compound  space group  case  functional  remark  result
SiC  P63mc, No. 186  Fe_Si at a 90° Si-core Shockley partial on the (0001) basal plane, 4H polytype, Burgers vector 1/3⟨1-100⟩, line along ⟨11-20⟩, glide plane (0001), core structure: glide set, with the double-period reconstruction, one defect per 12.3 Å of line  r²SCAN  this method missed its lab check in Si  binding energy to the dislocation (positive if they attract, Fermi level 0.48 eV above the valence band) 2.09 eV; binding energy to the dislocation (positive if they attract, Fermi level 2.4 eV above the valence band) 1.11 eV
Si  Fd-3m, No. 227  nickel replacing silicon at the Shockley partial of 90° character, Burgers vector 1/6⟨112⟩, line along ⟨110⟩, glide plane (111), core structure: glide set, with the single-period reconstruction, one defect per 15.4 Å of line  HSE06 on r²SCAN geometries  the same calculation in r2SCAN missed its lab check; the clean core has a lower form, which was corrected for  binding energy to the dislocation (positive if they attract, Fermi level at mid-gap, charge 0 at the core and -1 in the bulk) 1.81 eV; binding energy to the dislocation (positive if they attract, charge 0) 1.81 eV; binding energy to the dislocation (positive if they attract, charge -1) 1.66 eV